First-principles data

* YCu6O8 in Fm-3m, dilute Cr solute: r2SCAN meta-GGA (remark: it replaces Y; with a chemical potential of -8.09 eV for the replaced atom) E_sol relative to the pure solute element -3.93 eV
* hexagonal Ca₅Ir₃O₁₂ in P6̄2m, No. 189, V as a dilute alloying solute: r2SCAN meta-GGA (remark: it replaces Ir; with a chemical potential of -1.1 eV for the replaced atom) E_sol relative to the pure solute element -6.28 eV
* orthorhombic V₃GeN in Cmcm, No. 63, Se as a dilute alloying solute: r2SCAN meta-GGA (remark: it replaces Ge; with a chemical potential of -0.23 eV for the replaced atom) E_sol relative to the pure solute element 0.01 eV
* α-Zr in P6₃/mmc, No. 194, Si as a dilute alloying solute: r2SCAN meta-GGA (remark: it replaces Zr) E_sol relative to the pure solute element -0.99 eV, solution energy referenced to the solute chemical potential at saturation 1.49 eV, ΔV -14.5 Å³ per solute atom, binding energy Eb of the most strongly bound adjacent solute–vacancy pair 0.19 eV
* rhombohedral ZrAl₈C₇ in R3̄m, No. 166, Y as a dilute alloying solute: r2SCAN meta-GGA (remark: it replaces Zr; with a chemical potential of -2.16 eV for the replaced atom) E_sol relative to the pure solute element -1.23 eV
* NiCu3 in Pm-3m, dilute Pd solute: r2SCAN meta-GGA (remark: it replaces Ni; with a chemical potential of 0.0 eV for the replaced atom) E_sol relative to the pure solute element -0.38 eV
* tetragonal SrAl₄ in I4/mmm, No. 139, Cu as a dilute alloying solute: r2SCAN meta-GGA (remark: it replaces Al; with a chemical potential of -0.2 eV for the replaced atom) E_sol relative to the pure solute element -0.62 eV
* hexagonal DyNi₂Ga₃ in P6/mmm, No. 191, W as a dilute alloying solute: r2SCAN meta-GGA (remark: it replaces Ga; with a chemical potential of -0.51 eV for the replaced atom) E_sol relative to the pure solute element 1.31 eV
* rock-salt TaC in Fm-3m, dilute Fe solute: r2SCAN meta-GGA (remark: it replaces Ta; with a chemical potential of -1.38 eV for the replaced atom) E_sol relative to the pure solute element 1.32 eV
* Zr3CuO in Cmcm, dilute Si solute: r2SCAN meta-GGA (remark: it replaces Cu; with a chemical potential of -0.34 eV for the replaced atom) E_sol relative to the pure solute element -1.99 eV
* bcc Nb, Ag as a dilute alloying solute: r2SCAN meta-GGA (remark: it replaces Nb) E_sol relative to the pure solute element 0.54 eV, solution energy referenced to the solute chemical potential at saturation 0.54 eV, ΔV -1.4 Å³ per solute atom, binding energy Eb of the most strongly bound adjacent solute–vacancy pair 0.30 eV
* D019 Co₃Pt, Mn as a dilute alloying solute: r2SCAN meta-GGA (remark: it replaces Co; with a chemical potential of -0.1 eV for the replaced atom) E_sol relative to the pure solute element -0.17 eV
* cubic Eu₃InO in Pm3̄m, No. 221, dilute nitrogen on the oxygen site (N_O): r2SCAN+rVV10 (remark: with a chemical potential of -6.32 eV for the replaced atom) E_sol relative to the pure solute element -2.82 eV
* Ti3AlC in Pm-3m, dilute O solute on C's site: r2SCAN meta-GGA (remark: with a chemical potential of -2.14 eV for the replaced atom) E_sol relative to the pure solute element -5.28 eV
* Mn2CoAl in F-43m, dilute Se solute: r2SCAN meta-GGA (remark: it replaces Al; with a chemical potential of -0.56 eV for the replaced atom) E_sol relative to the pure solute element 1.30 eV
* orthorhombic NbPd₂ in Immm, No. 71, Ca as a dilute alloying solute: r2SCAN meta-GGA (remark: it replaces Nb; with a chemical potential of -0.39 eV for the replaced atom) E_sol relative to the pure solute element 0.41 eV
* hexagonal MoN in P6₃/mmc, No. 194, dilute vanadium on the molybdenum site: r2SCAN meta-GGA (remark: with a chemical potential of 0.0 eV for the replaced atom) E_sol relative to the pure solute element -1.97 eV
* TiGeSi in C2/c, dilute Ga solute: r2SCAN meta-GGA (remark: it replaces Si; with a chemical potential of -0.27 eV for the replaced atom) E_sol relative to the pure solute element -0.04 eV
* orthorhombic NbCoAs in Pnma, No. 62, Cu as a dilute alloying solute: r2SCAN meta-GGA (remark: it replaces As; with a chemical potential of -1.25 eV for the replaced atom) E_sol relative to the pure solute element 0.51 eV
* orthorhombic LaIrIn₂ in Cmcm, No. 63, Cr as a dilute alloying solute: r2SCAN meta-GGA (remark: it replaces In; with a chemical potential of -0.48 eV for the replaced atom) E_sol relative to the pure solute element 0.46 eV
* YSi2 in P6/mmm, dilute Al solute: r2SCAN meta-GGA (remark: it replaces Si; with a chemical potential of 0.0 eV for the replaced atom) E_sol relative to the pure solute element -0.22 eV
* AlB2-type YB₂ in P6/mmm, No. 191, Si as a dilute alloying solute: r2SCAN meta-GGA (remark: it replaces B; with a chemical potential of -0.94 eV for the replaced atom) E_sol relative to the pure solute element -1.02 eV
* C40 TaSi2 in P6222, dilute Ga solute: r2SCAN meta-GGA (remark: it replaces Si; with a chemical potential of -0.22 eV for the replaced atom) E_sol relative to the pure solute element 0.08 eV
* tetragonal Mg₂NiRh₅B₂ in P4/mbm, No. 127, Ga as a dilute alloying solute: r2SCAN meta-GGA (remark: it replaces Ni; with a chemical potential of -0.33 eV for the replaced atom) E_sol relative to the pure solute element -2.63 eV